## (0001)-oriented wurtzite Al0.67Sc0.33N between shorted (110)-oriented molybdenum electrodes, 8 cation planes thick, ordered alloy with zigzag chains of the rarer cation, at +2% biaxial strain, bcc Mo strained to fit the film, abrupt single-domain model
PBEsol with a finer k-mesh on r2SCAN+rVV10 geometries results
remark: the same calculation in r2SCAN+rVV10 missed its lab check; the electrode is strained by up to 5.7%; includes any change in the interface's bonding
n-type Schottky barrier for P away from the electrode relative to P toward it: -0.22 eV

## [Co(C6H15NO3)(H2O)2]2+ cation in aqueous media, distorted octahedral, quartet, ligand bound by 3 alcohol OH and 1 amine N, protonated at coordinated alcohol O ×3; ligand, in any protonation state: triethanolamine
B3LYP-D4/C-PCM with no outer waters results
bond distance d(O–H) for the H with the most positive atomic charge: 0.971 angstrom
zero-point vibrational energy (ZPVE): 722.5 kJ/mol
number of atoms directly bonded to the cobalt atom: 6

## decomposition of surface-bound RhCl(CO)2 to surface-bound Rh(CO)2 and Cl on Si-terminated MnP-type RhSi(011) (b < a < c) bearing a Rh precoverage of 20.2 per nm², slab cell with a surface area of 1.58 nm²
optB88-vdW//rev-vdW-DF2 results
remark: the same calculation in rev-vdW-DF2 missed its lab check on clean surfaces' barriers; the surface itself rearranges
saddle-point energy with respect to the gaseous reactant: -4.75 eV

## CdTe (F-43m) at a substitutional Cl doping level of 2.3×10²⁰ cm⁻³ (Te-site dopant fraction x = 1.56%), periodic impurity array (q = 0), undoped r2SCAN+rVV10 latt. params., w/o SOC
LAK on r2SCAN geometries results
remark: the same calculation in HSE06 missed its lab check
Fermi energy measured from the top of the valence band: 2.020 eV
absorption-edge blueshift: 0.683 eV
optical m* for n-type carriers: 0.300 m0
Drude plasma frequency: 1.02 eV

## amorphous In-Ga oxide (In:Ga = 2:1), O atom (bonded to 2 In and 1 Ga; 3.53 Å from the defect) at an O vacancy holding two H (charge +2; as one H on metal and a hydroxyl; the missing O was bonded to 1 In and 2 Ga; nearest metals Ga at 1.8 Å, Ga at 2.0 Å, In at 2.6 Å, In at 3.3 Å and In at 3.3 Å)
HSE06 on r2SCAN geometries results
remark: such values missed their lab check; a learned potential made the glass; includes a lasting rearrangement of the glass
¹⁷O quadrupolar coupling constant C_Q: 3.14 MHz

## amorphous indium gallium oxide with an atomic In:Ga ratio of 1:1, O atom (neighbours In at 2.07 Å (which has 5 O), In at 2.09 Å (6 O), In at 2.09 Å (6 O)), pristine, quenched model 8, 1 eV broadening, energies calibrated against the measured ZnO peak
r2SCAN with a full core hole results
remark: such values missed their lab check; a learned potential made the glass
oxygen K-edge XAS onset (0.25 Mb cross-section threshold): 531.39 eV
centre of gravity of the oxygen K-edge X-ray absorption spectrum over 528–548 eV: 538.38 eV
1st peak energy in O K-XANES (of 3 peaks): 533.0 eV
E_peak (O K-edge XAS, 2nd of 3 peaks): 535.3 eV
oxygen K-edge NEXAFS peak position (3rd peak out of 3): 538.4 eV

## a single Ni adatom at a close-packed step of W(110)
r2SCAN+rVV10 results
remark: this method missed its lab check on barriers; the slab's magnetism may be an artefact
terrace hopping barrier, upper terrace: 0.527 eV
E_a for hopping along the step foot: 0.576 eV
descent saddle-point energy for the hop mechanism, relative to the upper-edge adsorption site: 0.868 eV
Ehrlich–Schwöbel barrier via hopping (saddle-point energy at the step minus that on the terrace): 0.523 eV

## MoO2Br2* → MoO2Br* + Br* on Mo(110) precovered with 10.7 NH/nm², slab cell with a surface area of 1.12 nm²
harmonic transition-state theory on optB88-vdW//rev-vdW-DF2 results
remark: the same calculation in rev-vdW-DF2 missed its lab check on clean surfaces' barriers; the layer rearranges into a higher form than its reference, and a lower one may exist; may be too fast, as any rise to the separated fragments isn't counted
log₁₀ of the forward rate constant k_f (s⁻¹) at 200 °C: 4.2
log₁₀ of the forward rate constant k_f (s⁻¹) at 300 °C: 5.6
log₁₀ of the forward rate constant k_f (s⁻¹) at 400 °C: 6.7